First-principles data

CaInClBr<sub>2</sub> [No. 63], neutral Br vacancy, 30-atom host supercell / r2SCAN+rVV10 / net spin magnetisation per cell: 1 μB / largest atomic spin magnetic moment: 0.138 μB
cesium nickel chloride (Cs<sub>2</sub>NiCl<sub>5</sub>) [No. 107], neutral Cl vacancy (site 2 of 2), 32-atom host supercell / DFT-PBEsol / net spin magnetisation per cell: 5 μB / largest atomic spin magnetic moment: 1.432 μB
copper molybdate-III, Se-for-Cu substitution, site fraction 1/4 / DFT-r2SCAN (remark: not the ground state) / net spin magnetisation per cell: 1 μB / largest atomic spin magnetic moment: 0.493 μB
barium lanthanum tantalum oxide (Ba<sub>2</sub>LaTaO<sub>6</sub>) [No. 148], Cr-for-Ta substitution, site fraction 1/4 / DFT-PBEsol / net spin magnetisation per cell: 1 μB / largest atomic spin magnetic moment: 0.902 μB
indium aluminum nitride (In<sub>3</sub>Al<sub>5</sub>N<sub>8</sub>) [No. 8], Pb-for-Al substitution (site 4 of 5), site fraction 1/10 / rSCAN (remark: doubtful: the moment doesn't fit the electron count, so bands are partly filled on this k-mesh) / net spin magnetisation per cell: 0.889 μB / largest atomic spin magnetic moment: 0.192 μB
barium nickel oxide (Ba<sub>6</sub>Ni<sub>5</sub>O<sub>15</sub>) [No. 155], Se-for-Ni substitution (site 2 of 3), site fraction 1/5 / DFT-PBEsol / net spin magnetisation per cell: 4 μB / largest atomic spin magnetic moment: 1.448 μB
gallium aluminum nitride (GaAl<sub>3</sub>N<sub>4</sub>) [No. 115], neutral Al vacancy (site 2 of 2), 32-atom host supercell / r2SCAN+rVV10 / net spin magnetisation per cell: 1 μB / largest atomic spin magnetic moment: 0.391 μB
NiCuC4N4, neutral C-on-N antisite in a sheet, 20-atom cell / MS-B86bl / net spin magnetisation per cell: 1 μB / largest atomic spin magnetic moment: 0.674 μB
BeAl<sub>2</sub>SiN<sub>4</sub> [No. 121], Hg-for-Al substitution, site fraction 1/16 / DFT-PBEsol / net spin magnetisation per cell: 1 μB / largest atomic spin magnetic moment: 0.113 μB
SrMnAsO<sub>6</sub> [No. 149], neutral O vacancy, 27-atom host supercell / HISS / net spin magnetisation per cell: 8 μB / largest atomic spin magnetic moment: 2.756 μB
zirconium germanate (ZrGeO<sub>4</sub>) [No. 88], Sc-for-Ge substitution, site fraction 1/8 / r2SCAN+D3(BJ) / net spin magnetisation per cell: 1 μB / largest atomic spin magnetic moment: 0.103 μB
beta-yttrium disilicate, Cd-for-Si substitution, site fraction 1/6 / DFT-PBEsol / net spin magnetisation per cell: 2 μB / largest atomic spin magnetic moment: 0.482 μB
cadmium mercury selenide (Cd<sub>3</sub>HgSe<sub>4</sub>) [No. 6], P-for-Se substitution (site 3 of 4), 6.25% P substitution / DFT-r2SCAN (remark: doubtful) / net spin magnetisation per cell: 0.246 μB / largest atomic spin magnetic moment: 0.051 μB
LaYCu<sub>2</sub>O<sub>2</sub>Te<sub>2</sub> [No. 99], neutral antisite Cu on the Y sublattice, 32-atom host supercell / DFT-r2SCAN (remark: doubtful) / net spin magnetisation per cell: 0.321 μB / largest atomic spin magnetic moment: 0.245 μB
LiB<sub>6</sub>C [No. 38], Be-for-Li substitution, site fraction 1/8 / DFT-HSE06 (remark: doubtful) / net spin magnetisation per cell: 0.500 μB / largest atomic spin magnetic moment: 0.085 μB
BaB2VO6 [R-3], Si substituting for B, 1 in 8 / DFT-r2SCAN / net spin magnetisation per cell: 5 μB
Rb<sub>2</sub>KVOF<sub>5</sub> [No. 107], Na-for-Rb substitution, site fraction 1/6 / vdW-DF2 / net spin magnetisation per cell: 3.002 μB / largest atomic spin magnetic moment: 0.982 μB
LiSc2RuO6 [P21/c], neutral Ru vacancy, 40-atom cell / vdW-DF2 (remark: not the ground state) / net spin magnetisation per cell: 4 μB / largest atomic spin magnetic moment: 1.251 μB
β-strontium orthosilicate, Ag-for-Sr substitution (8-fold site), site fraction 1/8 / SCAN+rVV10 / net spin magnetisation per cell: 0.999 μB / largest atomic spin magnetic moment: 0.444 μB
stannite-type copper cobalt tin selenide, Hg-for-Cu substitution, site fraction 1/8 / DFT-r2SCAN (remark: doubtful) / net spin magnetisation per cell: 0.001 μB / largest atomic spin magnetic moment: 2.279 μB
delafossite LaCuO<sub>2</sub>, Pt-for-Cu substitution, site fraction 1/8 / DFT-HSE06 / net spin magnetisation per cell: 1 μB / largest atomic spin magnetic moment: 0.684 μB
zinc titanium nitride (ZnTiN<sub>2</sub>) [No. 33], In-for-Ti substitution, site fraction 1/8 / r2SCAN+D3(BJ)-ATM / net spin magnetisation per cell: 1 μB / largest atomic spin magnetic moment: 0.111 μB
Mg<sub>2</sub>Cd<sub>2</sub>Se<sub>3</sub>Te [No. 5], Cu-for-Cd substitution, 12.5% Cu substitution / r2SCAN+rVV10 / net spin magnetisation per cell: 1 μB / largest atomic spin magnetic moment: 0.347 μB
cesium tribromide (CsBr<sub>3</sub>) [No. 166], S-for-Br substitution (2-fold site), site fraction 1/24 / OFR2 / net spin magnetisation per cell: 1 μB / largest atomic spin magnetic moment: 0.428 μB